DFT results

ordered Cd0.8Zn0.2S0.8Se0.2 (R3m)
functional: LMBJ
electron band mass: 0.24 m_0

MnTeF (P3m1)
functional: r²SCAN+rVV10
remark: not the ground state
density of states within about 0.2 eV of the Fermi energy: 0.248 states/eV per atom
average v_F: 7.519 10⁵ m/s
spin polarization around the Fermi energy: 22.46 %
largest atomic spin magnetic moment: 4.220 μ_B

SiTe (Cmc2_1), (010) biaxial strain, ε = -3%
functional: MN12-SX
calculated band gap: 1.1 eV
expt.: unstrained SiTe (amorphous): optical gap = 1.24 eV (mobility edge to mobility edge transition, pump-probe reflectivity)

Y2S3 (R-3c)
functional: HSE
calculated direct gap E_g,dir: 3.693 eV
expt.: Y2S3 (monoclinic, P21/m): band gap = 2.58 eV